LDA gives 4-layer MoS2 with AbA BcB AbA BcB stacking (sites lettered from the bottom, anions in capitals) (remark: not checked against measurements) a valence band maximum relative to the vacuum above of -5.473 eV and a conduction band minimum relative to the vacuum above of -4.615 eV.
optB86b-vdW predicts that a 5-layer stack of BN in Ab Bc Ca Ab Ca stacking (sites lettered from the bottom, anions in capitals) (remark: not checked against measurements) has a valence band maximum relative to the vacuum above of -5.716 eV and a conduction band minimum relative to the vacuum above of -1.726 eV.
optB86b-vdW predicts that a 5-layer stack of WS2 in AbA CaC BcB CbC BaB stacking (sites lettered from the bottom, anions in capitals) (remark: not checked against measurements) has a valence band maximum relative to the vacuum above of -5.356 eV and a conduction band minimum relative to the vacuum above of -4.265 eV.
optB86b-vdW predicts that a 5-layer stack of WSe2 in AbA CaC AbA CaC AbA stacking (sites lettered from the bottom, anions in capitals) (remark: not checked against measurements) has a valence band maximum relative to the vacuum above of -5.075 eV and a conduction band minimum relative to the vacuum above of -3.987 eV.